{"formula": "Ba2ZrNbO6", "sg": "Fm-3m", "case": "at 2 GPa", "xc": "r2SCAN meta-GGA", "computed bandgap energy [eV]": 0.00}